Simulation summary

crystal, space group, case, functional, remark, result
Ge2Si3C3Sn2, #160, -, DFT (PBEsol), doubtful: it includes the strain energy of another functional's geometry, ΔH_f 0.3 eV/atom
Ca2AgSn intermetallic, #38, +1.2% equibiaxial strain in (100), revPBE, "doubtful: the k-mesh, or the interpolation on it, may be too coarse", density of states N(E) averaged over approximately E_F ± 0.2 eV 0.548 states/eV per atom; average electron speed at the Fermi level 4.275 10⁵ m/s
Rb2Sn2Cl3I3, #47, P = 0.5 GPa, PET-OMat-S (machine-learned potential), -, V/N 41 Å^3/atom
Ni3Cu3Sn2 intermetallic, #6, -3% strain applied along the [100] axis, DFT-LDA, -, V/N 13 Å^3/atom
SrHf3O6, P4/mmm, -, MACE-MPA-0 (machine-learned potential), without LO-TO splitting, highest optical phonon frequency at Γ 741 cm^-1
Cd2SO, #123, -1% equibiaxial strain in (110), DFT (PBEsol), -, density of states N(E) averaged over approximately E_F ± 0.2 eV 0.011 states/eV per atom; E(ε) − E(0) 1.937 meV atom⁻¹; average in-plane stress (tensile positive) -1.930 GPa
Ga6TeSe2S3, -, ultrathin sheet, DFT (PBEsol), -, theoretical band gap 1.9 eV
barium calcium tungsten oxide Ba2CaWO6, #87, -, DFT (r2SCAN), -, conduction-band effective mass 0.89 m_0